Calculated properties

| formula | space group | theory | result |
|---|---|---|---|
| SnSiGe2 | P-4m2 | DFT-PBEsol | VRH shear modulus G 40.02 GPa; Young's modulus (Voigt–Reuss–Hill average) 99.32 GPa; single-crystal elastic constant C11 121.4 GPa; single-crystal elastic constant C12 26.49 GPa; single-crystal elastic constant C13 43.79 GPa; single-crystal elastic constant C33 104.0 GPa |
| Ir3Ni3Cd8 | C2/m | SevenNet-0 (machine-learned potential) | VRH shear modulus G 21.56 GPa; Young's modulus (Voigt–Reuss–Hill average) 60.01 GPa |
| tantalum phosphide (TaP) | I4_1md | PET-OMat-S (machine-learned potential) | VRH shear modulus G 116.5 GPa; Young's modulus (Voigt–Reuss–Hill average) 294.4 GPa; energy relative to the WC-type phase -3.73 meV atom⁻¹; Poisson's ratio from the Hill-averaged bulk and shear moduli 0.263; longitudinal wave velocity of the polycrystalline aggregate 5.732 km/s; transverse wave speed c_T in a polycrystalline solid 3.249 km/s |
| In2PAs | Pmn21 | PET-OMat-S (machine-learned potential) | VRH shear modulus G 28.25 GPa; Young's modulus (Voigt–Reuss–Hill average) 71.88 GPa; Poisson's ratio from the Hill-averaged bulk and shear moduli 0.272; Vickers hardness (empirical model) 4.266 GPa; longitudinal wave velocity of the polycrystalline aggregate 4.259 km/s; transverse wave speed c_T in a polycrystalline solid 2.383 km/s |